* Si19As13Sb37Te31 glass (at.%): r2SCAN with HSE06's shift (remark: a learned potential made the glass) index of refraction (n) for 1550 nm light 4.853
* Hf0.62Al0.38O0.72N0.72 glass: r2SCAN with HSE06's shift (remark: a learned potential made the glass) calculated Eg (Tauc) 3.55 eV, index of refraction (n) for 633 nm light 2.286
* Ge17As20Se63 glass (at.%): r2SCAN+rVV10 (remark: a learned potential made the glass) volumetric mass density 4.242 g/cc, elastic modulus 15.0 GPa, average atomic coordination 2.54, average distance between bonded atoms 2.404 Å, formation energy per atom -0.121 eV per atom
* As5Te74Se21 glass (at.%): r2SCAN+rVV10 (remark: a learned potential made the glass) volumetric mass density 5.494 g/cc, elastic modulus 18.5 GPa, average atomic coordination 2.30, average distance between bonded atoms 2.736 Å, formation energy per atom 0.105 eV per atom
* As41Se23S36 glass (at.%): r2SCAN+rVV10 (remark: a learned potential made the glass) volumetric mass density 3.662 g/cc, elastic modulus 14.5 GPa, average atomic coordination 2.42, average distance between bonded atoms 2.341 Å, formation energy per atom -0.0549 eV per atom
* non-crystalline Cu55Zr31La14 (at.%): DFT-r2SCAN (remark: a learned potential made the glass) volumetric mass density 7.304 g/cc, average atomic coordination 11.7, average distance between bonded atoms 2.949 Å, formation energy per atom -0.0406 eV per atom
* Al2O3–SiO2–Y2O3 glass (44.4 mol% Al2O3, 41.3 mol% SiO2, 14.3 mol% Y2O3): DFT-r2SCAN (remark: a learned potential made the glass) formation energy per atom -3.184 eV per atom
* Ge44Te32Se24 glass (at.%): r2SCAN with HSE06's shift (remark: a learned potential made the glass; this method failed a lab check: Tauc gap, between like materials) calculated Eg (Tauc) 0.607 eV
* Ge18Te50S32 glass (at.%): r2SCAN with HSE06's shift (remark: a learned potential made the glass) index of refraction (n) for 1550 nm light 3.428
* Si62C14N18O6 glass (at.%, mass density 2.230 g cm⁻³): DFT-r2SCAN (remark: a learned potential made the glass) static relative permittivity εr 13.9
* HfO2–PbO–ZnO glass (53 mol% HfO2, 24 mol% PbO, 23 mol% ZnO): r2SCAN+rVV10 (remark: a learned potential made the glass) volumetric mass density 8.537 g/cc, elastic modulus 86.5 GPa, avg. CN of cations 5.36, average distance between bonded atoms 2.157 Å, formation energy per atom -2.83 eV per atom
* Si0.62Al0.38O1.43N0.25 glass: r2SCAN with HSE06's shift (remark: a learned potential made the glass) calculated Eg (Tauc) 5.83 eV, index of refraction (n) for 633 nm light 1.622
* Ge15P15Te35Se35 glass (at.%): DFT-r2SCAN (remark: a learned potential made the glass) static relative permittivity εr 14.5
* Si0.7Al0.3O0.79N0.7 glass: r2SCAN+rVV10 (remark: a learned potential made the glass) volumetric mass density 2.815 g/cc, elastic modulus 158 GPa, avg. CN of cations 4.07, average distance between bonded atoms 1.734 Å, formation energy per atom -2.05 eV per atom
* amorphous Si50Al36Ca14 oxide: r2SCAN with HSE06's shift (remark: a learned potential made the glass) calculated Eg (Tauc) 6.54 eV, index of refraction (n) for 633 nm light 1.576
* Ge30Si5Te20S45 glass (at.%): r2SCAN with HSE06's shift (remark: a learned potential made the glass) index of refraction (n) for 1550 nm light 2.791
* SiO2–Al2O3–ZrO2 glass (80.9 mol% SiO2, 12.4 mol% Al2O3, 6.7 mol% ZrO2): r2SCAN+rVV10 (remark: a learned potential made the glass) volumetric mass density 2.528 g/cc, elastic modulus 72.6 GPa, avg. CN of cations 4.13, average distance between bonded atoms 1.692 Å, formation energy per atom -3.02 eV per atom
* ZnO–WO3–Ga2O3 glass (76.9 mol% ZnO, 20.5 mol% WO3, 2.6 mol% Ga2O3): r2SCAN with HSE06's shift (remark: a learned potential made the glass) index of refraction (n) for 633 nm light 1.975
* Ga2O3–MgO–ZnO–GeO2 glass (35.1 mol% Ga2O3, 33.8 mol% MgO, 20.3 mol% ZnO, 10.8 mol% GeO2): DFT-r2SCAN (remark: a learned potential made the glass) static relative permittivity εr 11.7
* Sb42Se58 glass (at.%): r2SCAN with HSE06's shift (remark: a learned potential made the glass) index of refraction (n) for 1550 nm light 3.423
* ZnO-In2O3-Ga2O3 glass (molar ratio 79.5:12:8.4): r2SCAN+rVV10 (remark: a learned potential made the glass) volumetric mass density 5.797 g/cc, elastic modulus 97.8 GPa, avg. CN of cations 4.41, average distance between bonded atoms 2.010 Å, formation energy per atom -1.66 eV per atom
* amorphous Zn57Si30Ge13 oxide: r2SCAN with HSE06's shift (remark: a learned potential made the glass) index of refraction (n) for 633 nm light 1.746
* Ta2O5–Bi2O3–TiO2 glass (53.7 mol% Ta2O5, 31.5 mol% Bi2O3, 14.8 mol% TiO2): r2SCAN+rVV10 (remark: a learned potential made the glass) volumetric mass density 7.711 g/cc, elastic modulus 71.9 GPa, avg. CN of cations 5.71, average distance between bonded atoms 2.081 Å, formation energy per atom -2.60 eV per atom
* P5Se35S60 glass (at.%): r2SCAN+rVV10 (remark: a learned potential made the glass) volumetric mass density 2.826 g/cc, elastic modulus 10.7 GPa, average atomic coordination 2.04, average distance between bonded atoms 2.171 Å, formation energy per atom 0.0737 eV per atom